First-principles data

Task: estimate the GW (G₀W₀@HSE06) result for InAl5P5Sb (Cm).
Answer: calculated band gap 1.7 eV

Task: estimate the PBEsol result for Nb2Si2CGe3 (Cmm2, no. 35).
Answer: calculated band gap 0.0 eV

Q: What does HSE03 give for TiSiC2 (P6_3mc, no. 186) (uniaxially strained by +0.75% along [11-20])?
A: The calculated band gap is 1.8 eV.

Task: estimate the PBEsol result for ZnBa3O4 (Amm2, no. 38).
Answer: calculated band gap 1.4 eV